| Compound | Space group | Case | Method | Result |
|---|---|---|---|---|
| MgGa4O7 | C2/c, no. 15 | p-type carriers | HSE06 + SOC | thermopower at 900 K for a doping level of 1e+18 cm⁻³ 817 uV/K; thermopower at 900 K for a doping level of 1e+19 cm⁻³ 619 uV/K; thermopower at 900 K for a doping level of 1e+20 cm⁻³ 421 uV/K; thermopower at 900 K for a doping level of 1e+21 cm⁻³ 230 uV/K |
| Al2SnO5 | Cmcm, no. 63 | negative charge carriers (e⁻) | r2SCAN + SOC | thermopower at 900 K for a doping level of 1e+18 cm⁻³ -524 uV/K; thermopower at 900 K for a doping level of 1e+19 cm⁻³ -328 uV/K; thermopower at 900 K for a doping level of 1e+20 cm⁻³ -148 uV/K |
| Ga2TeS4 | I4/m, no. 87 | p-type carriers | HSE06 + SOC | thermopower at 900 K for a doping level of 1e+18 cm⁻³ 717 uV/K; thermopower at 900 K for a doping level of 1e+19 cm⁻³ 519 uV/K; thermopower at 900 K for a doping level of 1e+20 cm⁻³ 324 uV/K; thermopower at 900 K for a doping level of 1e+21 cm⁻³ 147 uV/K |
| SrCrO4 | I41/a | holes | r2SCAN + SOC | thermopower at 900 K for a doping level of 1e+18 cm⁻³ 864 uV/K; thermopower at 900 K for a doping level of 1e+19 cm⁻³ 666 uV/K; thermopower at 900 K for a doping level of 1e+20 cm⁻³ 468 uV/K; thermopower at 900 K for a doping level of 1e+21 cm⁻³ 271 uV/K |